ωB97M-V//ωB97X-D3(BJ) run on gas-phase reaction SiCl3(CH2CH2CH3) + SiH(OSiH3)3 → SiHCl2(CH2CH2CH3) + SiCl(OSiH3)3, second reactant: a molecular model of a hydride; surface modeled: silica (remark: not checked against measurements) finished: Gibbs energy of reaction at 100 °C and 1 bar = -10.4 kJ/mol, Gibbs energy of reaction at 200 °C and 1 bar = -11.1 kJ/mol, Gibbs energy of reaction at 300 °C and 1 bar = -11.6 kJ/mol, Gibbs energy of reaction at 400 °C and 1 bar = -12.1 kJ/mol
ωB97M-V//ωB97X-D3(BJ) run on protolytic elimination of HCl from ScCl₃ + CH₃OH to form Sc(CH₃O)Cl₂ in the gas phase (remark: this method missed its lab check on transition metals' reaction enthalpies) finished: Gibbs energy of reaction at 100 °C and 1 bar = 10.3 kJ/mol, Gibbs energy of reaction at 200 °C and 1 bar = 11.1 kJ/mol, Gibbs energy of reaction at 300 °C and 1 bar = 11.8 kJ/mol, Gibbs energy of reaction at 400 °C and 1 bar = 12.5 kJ/mol